r2SCAN run on HFeO2 (P1), Zn_{Fe} center (site 2 of 2), sublattice concentration 1/16 finished: net spin moment of the cell = 4 μB, largest spin moment on one atom = 3.950 μB
vdW-DF-cx run on BaZrP2 (R-3m) (remark: doubtful: it includes the strain energy of another functional's geometry) finished: energy of formation = -1.28 eV per atom
r2SCAN run on Ga3Al2N4P (Cm), Sn substituting for Ga (next to 4 N), 1 in 9 finished: density of states within about 0.4 eV of the Fermi level = 0.110 states/eV per atom
HSE06 run on IrSn (P-3m1), Zn_{Sn} center, sublattice concentration 1/18 (remark: doubtful: it includes the strain energy of another functional's geometry) finished: substitution energy = 1.44 eV